Simulation summary

DFT (PBEsol) predicts that ScInNb2O8 in P2 (1 + 1 superlattice) has an E$_{f}$ of -2.66 eV per atom.
HSE06 hybrid DFT gives MgAu$_{3}$ in Pmmn, No. 59 (remark: doubtful: it includes the strain energy of another functional's geometry) an E$_{f}$ of -0.40 eV per atom.
MACE-MPA-0 (machine-learned potential) gives Ba$_{2}$H$_{2}$O$_{2}$BrCl in P3m1, No. 156 ((1+1) SL) a volume per atom of 23.9 Å3/atom.
PET-OMAD-S+D3(BJ) (machine-learned potential) predicts that InBiTeSe in R3m, No. 160 ((1+1) SL) has a G$_{VRH}$ of 16.90 GPa, a Young's modulus (Voigt–Reuss–Hill average) of 44.95 GPa, a Γ-point frequency of the computational cell's topmost phonon branch of 125.8 cm^-1, a Hill-averaged Poisson ratio of 0.330, an aggregate compressional wave velocity V$_{P}$ of 2.905 km/s and a polycrystalline shear wave velocity of 1.463 km/s.
DFT (PBEsol) predicts that CaBiSbO$_{4}$ in Cm, No. 8 ((1+1) SL) has a lowest photon energy hν with α ≥ 10 μm⁻¹ of 3.166 eV, a reflectivity at 589 nm of 19.91 %, a refractive index n (λ = 589 nm) of 2.611, an extinction coefficient at 589 nm of 0.009, a refractive index n (λ = 193 nm) of 2.073 and an extinction coefficient at 193 nm of 1.661.
r2SCAN meta-GGA gives ordered Ba$_{0.5}$Sr$_{0.5}$Ir in Pmc2$_{1}$, No. 26 an E$_{f}$ of -0.32 eV per atom.
r2SCAN meta-GGA gives TaIr2 in Cmmm a volume per atom of 15.3 Å3/atom.
SevenNet-l3i5 (machine-learned potential) gives Yb$_{2}$Eu$_{2}$Bi$_{2}$O in I4/mmm, No. 139 ((1+1) SL) a G$_{VRH}$ of 18.45 GPa, a Young's modulus (Voigt–Reuss–Hill average) of 49.17 GPa, an elastic tensor component C$_{11}$ of 87.30 GPa, an elastic tensor component C$_{12}$ of 39.19 GPa, an elastic tensor component C$_{13}$ of 31.92 GPa and an elastic tensor component C$_{33}$ of 66.36 GPa.